Calculated properties

When rhombohedral perovskite CsGeBr₃ is calculated with an optimally tuned hybrid (PBE-based), the tuned fraction of short-range exact exchange is 41.2 % and the spread of the Wannier function used for tuning is 1.93 Å².
We ran DFT-PBE on Li₆B₅ [P-6m2, #187] and found that its volume per atom is 10 Å^3/atom.
We ran hybrid DFT (HSE06) on FeLiCl₄ [P-42c, #112] and found that its calculated minimum direct band gap is 3.71 eV.
We ran r2SCAN+U on KMnGaF7 [Imma] and found that its largest local moment is 3.24 Bohr magnetons, its magnetization is 0.00 T and its FM stabilisation energy against the most favourable competing order is -1.2 meV per magnetic atom.
When K4CuAuBi2 [C2/m] is calculated with r2SCAN+rVV10, the bulk modulus is 19 GPa.
We ran G0W0 with spin-orbit coupling on SrRbCl₃ [Pnma, #62] and found that its calculated band-gap energy is 8.3 eV.
We ran DFT (r2SCAN) on Zn₂BiNa₃O₆ [C2/m, #12] and found that its formation energy is -1.6 eV per atom.
When Hg₃Gd [Pm-3m, #221] is calculated with DFT (r2SCAN), the formation energy is -0.4 eV per atom.